| compound | system | functional | remark | result |
|---|---|---|---|---|
| reaction Ru(C6H6)(chd)* → Ru(cyclo[CH2CHCHCHCHCH])(C6H6)* + H* on Ru(10-15) | chd: 1,3-cyclohexadiene | optB88-vdW//rev-vdW-DF2 | the same calculation in rev-vdW-DF2 missed its lab check; DFT didn't follow the whole path | forward barrier Ea,fwd, referenced to the adsorbed reactant 0.45 eV; saddle-point energy with respect to the gaseous reactant -3.34 eV |
| the reaction IrF* → Ir* + F* on Ir(211) precovered with 7.3 CO per nm² | 1.09 nm² cell | RPBE//rev-vdW-DF2 | the layer rearranges into a higher form than its reference, and a lower one may exist; the layer has a lower arrangement that the search missed | forward barrier Ea,fwd, referenced to the adsorbed reactant 0.88 eV |
| MoO* → Mo* + O* on Mo(110) | - | rev-vdW-DF2 | this method missed its lab check | forward barrier Ea,fwd, referenced to the adsorbed reactant 0.19 eV |
| dissociation of Rh(hfac)(CO)* into Rh(CO)* and hfac* on Rh(211) | hfac: hexafluoroacetylacetonate | RPBE//rev-vdW-DF2 | - | forward barrier Ea,fwd, referenced to the adsorbed reactant 1.09 eV |